| Compound | Symmetry | System | Method | Remark | Average electron effective mass [m_e] |
|---|---|---|---|---|---|
| ordered Sn0.8Ge0.2Te | I4 | - | DFT-PBEsol | doubtful: the gap is so narrow that the bands may be inverted | 0.11 |
| Sr2YTaO6 | P21/c | 8 GPa | DFT-PBEsol | - | 0.74 |
| C18H10Cl2O2Se2 | P-1 | - | HSE06+D3 | - | 4.97 |
| ordered Hg0.4Mg0.6Se0.6Te0.4 | Cm | - | DFT-PBEsol | - | 0.09 |
| Ga2Al4P3Sb3 | P-4m2 | -2.4% biaxial strain in the (001) plane | DFT-r2SCAN | - | 0.28 |
| C7H8O2Te | P-1 | 1 GPa | r2SCAN+D3(BJ)-ATM | - | 1.99 |
| Ga2AlB3N6 | P-62m | - | rev-vdW-DF2 | - | 0.64 |
| ordered Mg0.5Zn0.5Se | P3m1 | - | DFT (LDA) | - | 0.12 |